First-principles data

| Formula | Symmetry | System | Functional | Remark | Result |
|---|---|---|---|---|---|
| Ca-Zr co-doped wurtzite AlN with 8.33% Ca and 8.33% Zr on the cation sites | - | uniform switching path through layered-hexagonal, (0001) film, ε$_{biax}$ = -3%, one quasirandom Al$_{40}$Ca$_4$Zr$_4$N$_{48}$ cell | r2SCAN+rVV10 | - | mean travel of the anions relative to the cations 1.282 Å; effective charge of an anion over its travel -2.92 e |
| amorphous indium gallium zinc oxide with an atomic ratio of In:Ga:Zn = 1:3:2 | - | O atom (neighbours Ga at 1.82 Å (which has 4 O), Zn at 2.04 Å (5 O), In at 2.11 Å (6 O)), quenched sample no. 5, free of defects, convolved with a 1 eV broadening function, energies calibrated on the observed peak of ZnO | r2SCAN with a full core hole | such values missed their lab check; a learned potential made the glass | onset of the O K-edge absorption (where the cross-section reaches 0.25 Mb) 531.93 eV; centroid of the O K-edge absorption (over 528 to 548 eV) 538.62 eV; peak energy of the O K-edge absorption (1st of 5 peaks) 533.6 eV; peak energy of the O K-edge absorption (2nd of 5 peaks) 536.9 eV; peak energy of the O K-edge absorption (3rd of 5 peaks) 541.4 eV; peak energy of the O K-edge absorption (4th of 5 peaks) 543.9 eV |
| Zr(NEtMe)4 adsorbed on a free monolayer of h-BN | - | coverage 0.74 per nm², intact | r2SCAN+rVV10 | - | shortest nonbonded distance from adsorbate H to surface B 2.71 Å; largest change in Zr-N bond length on adsorption -0.011 Å; largest change in C-H bond length on adsorption 0.010 Å |
| pre-reaction complex of the gas-phase insertion IrH(CO)$_4$ + SiF$_2$ → Ir(SiHF$_2$)(CO)$_4$ | - | multiplicity: singlet | PW6B95-D3(BJ)//ωB97X-D3(BJ) | not checked against measurements | enthalpy at 298 K relative to the separated reactants -13.6 kJ/mol |
| amorphous oxide of In and Ga in the atomic ratio 1:2 | - | O atom (bonded to 1 In and 2 Ga; 2.84 Å from the defect) at an O vacancy holding one H (charge +1; as H on metal; the missing O was bonded to 1 In and 2 Ga; nearest metals Ga at 1.7 Å, In at 2.0 Å, Ga at 2.6 Å, Ga at 3.3 Å and In at 3.4 Å) | r2SCAN meta-GGA | such values missed their lab check; a learned potential made the glass | quadrupole coupling C_Q of ¹⁷O 5.36 MHz; field-gradient asymmetry η 0.78 |
| TiRu | Pm$\bar{3}$m, cubic | Mn diffusion via vacancies, Ti-site substitutional–vacancy pair, vacancy also on the Ti site | r2SCAN meta-GGA | not checked against measurements; an upper bound; a lower path may be missing; activation energies built on it missed their lab check | migration barrier (in all three dimensions) 2.62 eV; top of the highest hop in which the guest moves (above the lowest guest-vacancy pair) 2.32 eV |
| RuSi | Pm$\bar{3}$m, cubic | Ca diffusion via vacancies, Si-site substitutional–vacancy pair, vacancy also on the Si site | r2SCAN meta-GGA | not checked against measurements; may not be converged with the cell's size | solute-vacancy binding energy (positive if they attract) -0.29 eV |
| Ga$_2$O$_3$ in the amorphous state | - | H on metal at an O vacancy holding two H (charge +2) | HSE06 on r2SCAN geometries | such values missed their lab check, which had only other elements; a learned potential made the glass | size of the quadrupole coupling C_Q of ²H (mean over 8 sites) 0.075 MHz; size of the quadrupole coupling C_Q of ²H (lowest of 8 sites) 0.059 MHz; size of the quadrupole coupling C_Q of ²H (highest of 8 sites) 0.100 MHz; scatter (1σ) of the size of the quadrupole coupling C_Q of ²H (over 8 sites) 0.015 MHz |
| clean (100) facet of the cubic polymorph of TaN (distorted structure) | - | C atom (bonded to H and 2 C, and to Ta of the surface; C-C 1.49 Å, C-surface Ta 2.29 Å; one of 2 alike) of intact adsorbed benzene, adsorbed at an areal density of 0.65/nm² | r2SCAN ΔSCF on r2SCAN+rVV10 geometries | not checked against measurements; the thin slab distorts; the surface is metastable, as it has a lower form; the slab is probably too thin, so it may be 0.4 eV off | core-level C 1s binding-energy shift (relative to C bonded to H and 2 C in gaseous C6H6, after adding the adsorbate-free surface's work function) -2.85 eV; initial-state part of the C 1s shift (relative to C bonded to H and 2 C in gaseous C6H6, after adding the adsorbate-free surface's work function) -0.41 eV; final-state (screening) part of the C 1s shift (relative to C bonded to H and 2 C in gaseous C6H6, after adding the adsorbate-free surface's work function) -2.44 eV |
| trimethylsilylated α-cristobalite SiO$_2$(101) (2.4 OSiMe3/nm², 2.4 OH/nm²) | - | O atom (in a molecule with no bond to the surface; bonded to S; one of 2 alike) of intact adsorbed MeSO3H, adsorbed at an areal density of 0.61/nm² | r2SCAN+rVV10 | one of several forms of this termination | bond length O-S 1.43 Å; height above the adsorbate-free surface's top heavy atom 0.4 Å |
| Si-I | - | In$_\text{Si}$–Se$_\text{Si}$ pair, charge 0, spin 1/2, about C3v symmetry, nucleus: Si with 4 Si at 2.35 to 2.36 Å, 5.82 Å from the atom with the most spin, mean of 6 alike | HSE06 hybrid DFT | probably depends on the cell's size | net spin on the atom (in its Voronoi cell) 0.008 electrons; net s spin on the atom (in its PAW sphere) 0.002 electrons; net p spin on the atom (in its PAW sphere) 0.002 electrons |
| CH3 adsorbed on Co/Si-terminated CoSi(100) precovered with 3.4 CH2CHCH2 per nm² | - | 1.17 nm² cell | rev-vdW-DF2 | - | net Bader charge on the adsorbate -0.30 e; work function change on adsorption 0.09 eV; highest harmonic wavenumber of the adsorbate 3013 cm-1 |